| Compound | Space group | Case | Method | Remark | Result |
|---|---|---|---|---|---|
| hexagonal CoNiP | - | - | MACE-MPA-0 (machine-learned potential) | - | volume per atom 10.8 Å³ per atom |
| LaNbSe4 | P2/c | - | PBEsol | - | minimum optical phonon frequency ω_min at the Γ point (imaginary modes negative) 34.58 cm-1 |
| SrSn4Se5 | Immm | - | LAK | - | electron effective mass m* 0.17 mₑ |
| enargite Cu3AsS4 | - | -0.5% equibiaxial strain in (100) | r2SCAN | - | longest S bond length in the first coordination shell 2.303 angstrom; relative change in the (100) interplanar spacing 0.413 % |
| Sc2YN3 | P-3m1 | - | LDA | - | enthalpy of formation -2.22 eV/atom |
| CuRh2Zn | I-4m2 | - | SevenNet-0 (machine-learned potential) | - | minimum optical phonon frequency ω_min at the Γ point (imaginary modes negative) 137.8 cm-1 |
| BaSrO2 | Pmma | - | PET-OMAD-S (machine-learned potential) | - | volume per atom 18.5 Å³ per atom |
| ZrTa3Si4Te4 | I4mm | - | GAM | - | DOS near E_F (about ±0.4 eV) 0.391 states/eV per atom |
| WMo2S2Se4 | Cm | uniaxial [010] strain of +2.4% | mBJ | - | calculated bandgap 0.98 eV |
| BN | F-43m | +0.75% shear strain between [110] and [001] | HSE06 | - | minimum optical phonon frequency ω_min at the Γ point (imaginary modes negative) 1072 cm-1 |
| Zr3Pt2PdZn3 | P-62m | - | LDA | - | DOS near E_F (about ±0.2 eV) 0.655 states/eV per atom |
| SnGeSi | C2/m | -0.8% biaxial strain in the (100) plane | PBEsol | without LO-TO splitting | highest optical phonon frequency at Γ 434 cm-1 |
| In3Ga2AlAs6 | P3m1 | - | GFN1-xTB (tight binding) | - | volume per atom 24.9 Å³ per atom |
| RbBiTe2 | R-3m | - | PET-OMAD-S (machine-learned potential) | - | enthalpy of formation -0.59 eV/atom |
| HfZrS3Te | P3m1 | +1.5% equibiaxial strain in (0001) | rVV10 | - | minimum optical phonon frequency ω_min at the Γ point (imaginary modes negative) 24.81 cm-1 |
| Ta2Zr2VN5 | P-6m2 | - | TM | doubtful: it includes the strain energy of another functional's geometry | enthalpy of formation -1.27 eV/atom |
| SrPtGe2 | R-3m | - | LDA | doubtful: it includes the strain energy of another functional's geometry | enthalpy of formation -0.74 eV/atom |
| SnZnS2 | R-3m | - | r2SCAN | - | enthalpy of formation -0.49 eV/atom |
| CdZnSn2Sb4 | I-4 | - | r2SCAN | without LO-TO splitting | highest optical phonon frequency at Γ 187 cm-1 |
| Ti2WAl | P4/mmm | - | PET-OMat-S (machine-learned potential) | - | volume per atom 16.3 Å³ per atom |
| NaH3N3C3O3Cl | R3m | -2.25% equibiaxial strain in (0001) | PBEsol | - | volume per atom 13.6 Å³ per atom |
| SrAu3Ga2 | P6/mmm | - | PET-OMAD-S (machine-learned potential) | - | volume per atom 20.0 Å³ per atom |
| CdZn2S3 | I-4m2 | biaxially strained by +2.25% in the (001) plane, cell otherwise fixed | r2SCAN | - | calculated direct band gap 1.999 eV |
| CoAlGe | P4/nmm | +2% equibiaxial strain in (110) | PET-OMat-S (machine-learned potential) | - | minimum optical phonon frequency ω_min at the Γ point (imaginary modes negative) 130.4 cm-1 |